[BEEF-vdW] Ga₃Pd₄La₂Si in No. 21, Si_Ga⁰ center (4-fold site), 30-atom cell, μ_i = μ_i(pure element) (remark: doubtful: it includes the strain energy of another functional's geometry): defect formation energy = -0.12 eV